Computed values

According to DFT-LDA, O-deficient, Ag-doped monoclinic Hf$_{0.5}$Zr$_{0.5}$O$_2$ (P21/c), 6.25% of cation sites holding Ag and 4.69% of O sites empty for charge neutrality (zero stress, one Hf$_{15}$Zr$_{15}$Ag$_2$O$_{61}$ special quasirandom structure (SQS)) has an average clamped static dielectric constant of 17.8, an ε$_{min}$^S (static, smallest principal value) of 15.1, an intermediate principal value of the clamped static dielectric tensor of 18.6 and a largest eigenvalue of the static dielectric tensor at fixed strain of 19.6.
At the r2SCAN+rVV10 level, O-deficient, Ba-doped monoclinic Hf$_{0.5}$Zr$_{0.5}$O$_2$ (P21/c), 6.25% of cation sites holding Ba and 3.12% of O sites empty for charge neutrality (epitaxially strained to the (001) plane of the polar phase at 0% biaxial strain, in its own lowest-energy orientation, single Hf$_{15}$Zr$_{15}$Ba$_2$O$_{62}$ SQS) (remark: not checked against measurements) shows an average clamped static dielectric constant of 19.0, a zero-frequency out-of-plane permittivity, strain-clamped, with the long axis along the film normal and an in-plane twofold axis of 16.5, an average high-frequency dielectric constant ε$_∞$ of 4.72, an ε$_{min}$^S (static, smallest principal value) of 15.8, an intermediate principal value of the clamped static dielectric tensor of 20.4 and a largest eigenvalue of the static dielectric tensor at fixed strain of 20.8.
According to GGA-PBEsol, B1 CaO with 2 substitutional Ba on the Ca sublattice per 16-formula-unit supercell (one quasi-random cell, stress-free, space group Fmmm, pseudocubic axes a ≤ b ≤ c, single domain at 0 K and fixed strain) (remark: the same calculation in r2SCAN+rVV10 missed its lab check) has an orientationally averaged static dielectric constant of 25.6, a static relative permittivity along the a axis of 24.2, an ε$_b$(0) of 24.2 and a c-axis static κ of 28.5.
According to DFT-LDA, rutile-structured TiO$_2$ with Ti-site co-substitution of 2 Al and 1 Mo per 8-f.u. supercell (Imm2 symmetry, lowest in energy of the configurations tested, zero-stress cell, axes as in ideal rutile (a ≤ b), single domain at constant strain and 0 K) (remark: the same calculation in r2SCAN+rVV10 missed its lab check; functionals give different space groups; the cell is polar, so this may be a frozen ferroelectric's response; undoped rutile TiO2 comes out much too soft) has an orientationally averaged static dielectric constant of 98.1, a static relative permittivity along the a axis of 115, an ε$_b$(0) of 115 and a c-axis static κ of 64.1.
According to DFT-LDA, gadolinium and fluorine co-doped monoclinic HfO$_2$ (P21/c) with cation-site and anion-site dopant fractions of 12.5% and 6.25% respectively (zero stress, one Hf$_{28}$Gd$_4$O$_{60}$F$_4$ special quasirandom structure (SQS)) has an average clamped static dielectric constant of 16.8, an ε$_{min}$^S (static, smallest principal value) of 14.2, an intermediate principal value of the clamped static dielectric tensor of 17.6 and a largest eigenvalue of the static dielectric tensor at fixed strain of 18.6.
At the r²SCAN level, polar orthorhombic (Pca21) Hf0.5Zr0.5O2 with Mg on 6.25% of the cation sites and compensating vacancies on 3.12% of the O sites ((111) film at -2% biaxial strain, one quasi-random Hf15Zr15Mg2O62 cell) (remark: not checked against measurements) shows an average clamped static dielectric constant of 23.4, an ε$_⊥$ (static, normal to the film plane, fixed strain) of 25.3, an average high-frequency dielectric constant ε$_∞$ of 4.73, a low-frequency dielectric constant along [100], the long axis, at constant strain of 19.2, an ε$_{22}$^S (static) of 23.3 and a static dielectric tensor component ε$_{33}$ at fixed strain, with 3 along the polar axis c of 27.5.
At the GGA-PBEsol level, ZrO$_2$ in the tetragonal P42/nmc phase with 3.12% barium and 3.12% tungsten substitution on the cation sublattice (zero stress, one Zr$_{30}$BaWO$_{64}$ special quasirandom structure (SQS)) (remark: the same calculation in r2SCAN+rVV10 missed its lab check; functionals disagree widely) shows an average clamped static dielectric constant of 57.5, an ε$_{min}$^S (static, smallest principal value) of 22.7, an intermediate principal value of the clamped static dielectric tensor of 61.7 and a largest eigenvalue of the static dielectric tensor at fixed strain of 88.2.
At the DFT-LDA level, Sc-doped tetragonal (P42/nmc) ZrO$_2$ with Sc on 12.5% of cation sites and compensating vacancies on 3.12% of O sites (epitaxially strained to the (111) plane of the polar phase at 0% biaxial strain, in its own lowest-energy orientation, single Zr$_{28}$Sc$_4$O$_{62}$ SQS) (remark: the same calculation in r2SCAN+rVV10 missed its lab check) shows an average clamped static dielectric constant of 36.5, an out-of-plane static permittivity at fixed strain, fourfold axis about 55° from the film normal of 33.9, an ε$_{min}$^S (static, smallest principal value) of 22.7, an intermediate principal value of the clamped static dielectric tensor of 41.6 and a largest eigenvalue of the static dielectric tensor at fixed strain of 45.2.
According to GGA-PBEsol, Hf$_{0.5}$Zr$_{0.5}$O$_2$:(Sr,W) in the polar Pca2₁ phase, on 3.12% and 3.12% of cation sites respectively (zero stress, one Hf$_{15}$Zr$_{15}$SrWO$_{64}$ special quasirandom structure (SQS)) has an average clamped static dielectric constant of 25.5, a low-frequency dielectric constant along [100], the long axis, at constant strain of 22.3, an ε$_{22}$^S (static) of 28.0 and a static dielectric tensor component ε$_{33}$ at fixed strain, with 3 along the polar axis c of 26.2.
According to r2SCAN+rVV10, La,Y-codoped t-HfO$_2$ (P42/nmc) with 3.12% La and 3.12% Y on the cation sublattice and 1.56% of O sites vacant for charge compensation (zero stress, one Hf$_{30}$LaYO$_{63}$ special quasirandom structure (SQS)) (remark: this method missed its lab check; the tetragonal cell is distorted, and is tetragonal only on average) has an average clamped static dielectric constant of 29.0, an ε$_{min}$^S (static, smallest principal value) of 21.5, an intermediate principal value of the clamped static dielectric tensor of 31.6 and a largest eigenvalue of the static dielectric tensor at fixed strain of 33.8.
At the GGA-PBEsol level, perovskite SrTiO$_3$:Ca,Hf (4 Ca_Sr + 4 Hf_Ti per 8 f.u.) (one special quasirandom structure, stress-free geometry, space group P1, pseudocubic a ≤ b ≤ c, mechanically clamped single domain at 0 K) (remark: the same calculation in r2SCAN+rVV10 missed its lab check; the perovskite cell's tilts and polarity may come from its cation order; the cell is polar, so this may be a frozen ferroelectric's response; omits the quantum motion that keeps real SrTiO3 non-polar) shows an orientationally averaged static dielectric constant of 60.0, a static relative permittivity along the a axis of 78.2, an ε$_b$(0) of 51.5 and a c-axis static κ of 50.3.
According to DFT-LDA, a (101) superlattice of rutile TiO2 and ZrO2 (1 and 3 cation planes in turn, stress-free, space group Pc, the ideal rutile cell's axes, single domain at 0 K and fixed strain) (remark: the same calculation in r2SCAN+rVV10 missed its lab check; the cell is polar, so this may be a frozen ferroelectric's response; undoped rutile TiO2 comes out much too soft) has an orientationally averaged static dielectric constant of 41.5, an out-of-plane ε$_s$ of 41.4, a static relative permittivity along the a axis of 38.4, an ε$_b$(0) of 46.1 and a c-axis static κ of 40.1.
According to r2SCAN+rVV10, the polar Pca2₁ phase of HfO$_2$ with 6.25 cat.% Y and H on 3.12% of anion sites (zero stress, one Hf$_{30}$Y$_2$O$_{62}$H$_2$ special quasirandom structure (SQS)) has an average clamped static dielectric constant of 20.8, a low-frequency dielectric constant along [100], the long axis, at constant strain of 18.4, an ε$_{22}$^S (static) of 22.0 and a static dielectric tensor component ε$_{33}$ at fixed strain, with 3 along the polar axis c of 21.9.
According to HSE, ZrO$_2$ in the tetragonal P42/nmc phase with 3.12% silicon and 3.12% titanium substitution on the cation sublattice (zero stress, one Zr$_{30}$SiTiO$_{64}$ special quasirandom structure (SQS)) (remark: the same calculation in r2SCAN+rVV10 missed its lab check) has an average clamped static dielectric constant of 47.9, an ε$_{min}$^S (static, smallest principal value) of 19.7, an intermediate principal value of the clamped static dielectric tensor of 58.3 and a largest eigenvalue of the static dielectric tensor at fixed strain of 65.6.
According to HSE, tetragonal (P42/nmc) Hf$_{0.5}$Zr$_{0.5}$O$_2$ doped with Sr on 3.12% of the cation sites, with compensating vacancies on 1.56% and uncompensated vacancies on 1.56% of the O sites (zero stress, one Zr$_{16}$Hf$_{15}$SrO$_{62}$ special quasirandom structure (SQS)) (remark: the same calculation in r2SCAN+rVV10 missed its lab check; the tetragonal cell is distorted, and is tetragonal only on average; linear only in small fields) has an average clamped static dielectric constant of 35.2, an ε$_{min}$^S (static, smallest principal value) of 23.0, an intermediate principal value of the clamped static dielectric tensor of 34.4 and a largest eigenvalue of the static dielectric tensor at fixed strain of 48.1.
According to r²SCAN, ZrO$_2$ in the tetragonal P42/nmc phase with 3.12% calcium and 3.12% tungsten substitution on the cation sublattice (zero stress, one Zr$_{30}$CaWO$_{64}$ special quasirandom structure (SQS)) (remark: the same calculation in r2SCAN+rVV10 missed its lab check) has an average clamped static dielectric constant of 56.7, an ε$_{min}$^S (static, smallest principal value) of 20.0, an intermediate principal value of the clamped static dielectric tensor of 61.8 and a largest eigenvalue of the static dielectric tensor at fixed strain of 88.3.